According to HSE06 ΔSCF on r2SCAN+rVV10 geometries, a Hf atom (in C9H24HfN3; bonded to 3 N, and to 3 O of the surface) of the adsorbed product of the step O-H* + Hf(NEtMe)4 → O-Hf(NEtMe)3* + HNEtMe on hydroxyl-covered monoclinic HfO2(001) with a bridging OH density of 7.6 × 10¹⁴ cm⁻² (adsorbed at an areal density of 0.95/nm²) (remark: not checked against measurements; the product may have lower forms; less sure for a transition metal in a compound) has a hafnium 4f7/2 photoemission binding-energy shift ΔEb, referenced to Hf bound to 4 N in tetrakis(ethylmethylamino)hafnium gas of 0.52 eV. At the r2SCAN ΔSCF on r2SCAN+rVV10 geometries level, a Hf atom (in HHfI2O; bonded to O and 2 I, and to 2 O of the surface) of the adsorbed product of the step O-HfI3* + H2O → O-HfI2(OH)* + HI (earlier: HfI4 binds at O-H and loses I as HI) on hydroxylated α-cristobalite SiO2(101) (single silanols, 4.9 OH/nm²) (adsorbed at an areal density of 0.61/nm²) (remark: not checked against measurements; the product may have lower forms; less sure for a transition metal in a compound) shows a Hf 4f7/2 chemical shift referenced to the hafnium atom bonded to 4 I in the free HfI4 molecule of -0.36 eV, an initial-state contribution to the Hf 4f7/2 core-level shift relative to Hf bonded to 4 I in gas-phase HfI4 of -0.38 eV and a final-state relaxation contribution to the Hf 4f7/2 chemical shift from hafnium bonded to 4 iodine atoms in the free HfI4 molecule of 0.02 eV.